We ran r2SCAN ΔSCF on r2SCAN+rVV10 geometries on a surface W atom (bonded to 10 W, and to Al of the adsorbate; level with the adsorbate-free surface's top heavy atom; one of 4 alike) beside the adsorbed product of the step AlMe2* → AlMe* + Me* (earlier: AlMe3 monomer dissociates at its bond to Me) on clean W(110) surface (adsorbed at an areal density of 0.88/nm²) (remark: its lab check passed, but had no case like this; the product may have lower forms) and found that its W 4f7/2 binding energy (referenced to the Fermi level, calibrated to one measured line) is 30.93 eV, its W 4f7/2 relative binding energy (substrate line set to zero) is -0.46 eV, its initial-state component of the W 4f7/2 binding energy shift with respect to the substrate line is -0.34 eV and its screening component of the substrate-referenced tungsten 4f7/2 binding-energy shift is -0.12 eV.
When a Zn atom (bonded to 4 O; 3.93 Å from the defect) (the higher in coupling of 2 such) at an O vacancy holding one H (charge +1; as H on metal; the missing O was bonded to 1 Ga and 3 Zn; nearest metals Zn at 1.7 Å, Zn at 2.1 Å, Zn at 2.2 Å, Ga at 3.0 Å and Zn at 3.4 Å) in non-crystalline Ga-Zn oxide of metal composition Ga:Zn = 1:5 is calculated with HSE06 on r2SCAN geometries (remark: such values missed their lab check; a learned potential made the glass), the ⁶⁷Zn quadrupole coupling constant (C_Q) is 18.9 MHz.